DFT results

In-Ga-O in the amorphous phase (In:Ga at. ratio 1:5), Ga atom (bonded to 4 O; to 5 O without the defect; 3.45 Å from the defect) at an O vacancy with two H 4.0 and 5.8 Å away (charge +2; as one H on metal and a hydroxyl; the missing O was bonded to 3 Ga; the metals nearest to the vacant site are Ga at 2.1 Å, Ga at 2.2 Å, Ga at 2.6 Å, Ga at 2.8 Å and Ga at 3.0 Å)
functional: r²SCAN
remark: such values missed their lab check; a learned potential made the glass; includes a lasting rearrangement of the glass
⁷¹Ga quadrupole coupling constant (C_Q): -19.7 MHz
ηQ: 0.76

In-Ga-O in the amorphous phase (In:Ga at. ratio 1:1), Ga atom (bonded to 5 O at 1.86 to 2.12 Å), melt-quench model no. 5, without defects
functional: HSE06 on r2SCAN geometries
remark: such values missed their lab check; a learned potential made the glass
⁷¹Ga quadrupole coupling constant (C_Q): -17.5 MHz

amorphous In-Ga-Zn oxide (In:Ga:Zn = 1:3:2), Ga atom (bonded to 4 O; 3.61 Å from the defect) at an O vacancy (charge 0; the missing O was bonded to 1 In, 1 Ga and 2 Zn; nearest metals In at 1.5 Å, Zn at 1.8 Å, Ga at 2.0 Å, Zn at 2.5 Å and Ga at 3.6 Å)
functional: LAK on r2SCAN geometries
remark: such values missed their lab check; a learned potential made the glass
⁷¹Ga quadrupole coupling constant (C_Q): -15.1 MHz

non-crystalline In–Ga–Zn oxide with [In]:[Ga]:[Zn] = 1:4:1, Ga atom (bonded to 5 O; 3.73 Å from the defect) at interstitial H (charge -1; as H on metal; nearest metals Ga at 1.6 Å, Zn at 2.7 Å, Ga at 3.1 Å, Ga at 3.2 Å and Zn at 3.3 Å)
functional: LAK on r2SCAN geometries
remark: such values missed their lab check; a learned potential made the glass; usually not the lowest form at this charge
⁷¹Ga quadrupole coupling constant (C_Q): 16.4 MHz

amorphous form of Ga₂O₃, Ga atom (neighbours O at 1.92, 1.93, 2.00 and 2.09 Å; H at 1.56 Å; nearest metal Ga at 2.92 Å; 1.56 Å from the defect) at an O vacancy with one H 3.0 Å away (charge -1; as H on metal; the missing O was bonded to 3 Ga; the metals nearest to the vacant site are Ga at 1.0 Å, Ga at 1.8 Å, Ga at 2.5 Å, Ga at 3.0 Å and Ga at 3.2 Å)
functional: LAK on r2SCAN geometries
remark: such values missed their lab check; a learned potential made the glass; metals trap two of the electrons; includes a lasting rearrangement of the glass
⁷¹Ga quadrupole coupling constant (C_Q): -27.5 MHz
ηQ: 0.11

Ga-Zn-O in the amorphous phase (Ga:Zn at. ratio 2:1), Ga atom (bonded to 4 O at 1.84 to 1.89 Å) (the higher in coupling of 2 such), melt-quench model no. 4, without defects
functional: HSE06 on r2SCAN geometries
remark: such values missed their lab check; a learned potential made the glass
⁷¹Ga quadrupole coupling constant (C_Q): 26.0 MHz

amorphous In-Ga-Zn oxide (In:Ga:Zn = 1:3:6), Ga atom (bonded to 4 O; 3.79 Å from the defect) at interstitial H (charge -1; as H on metal; nearest metals Zn at 1.6 Å, Zn at 1.7 Å, Zn at 2.9 Å, Zn at 3.1 Å and Zn at 3.2 Å)
functional: r²SCAN
remark: such values missed their lab check; a learned potential made the glass; usually not the lowest form at this charge; includes a lasting rearrangement of the glass
⁷¹Ga quadrupole coupling constant (C_Q): 18.3 MHz
ηQ: 0.83

amorphous In-Ga-Zn oxide (In:Ga:Zn = 4:1:1), Ga atom (bonded to 4 O; 2.83 Å from the defect) at interstitial H (charge +1; as a hydroxyl; nearest metals In at 2.5 Å, In at 2.6 Å, In at 2.6 Å, In at 2.7 Å and Ga at 2.8 Å)
functional: r²SCAN
remark: such values missed their lab check; a learned potential made the glass
⁷¹Ga quadrupole coupling constant (C_Q): -7.4 MHz
ηQ: 0.49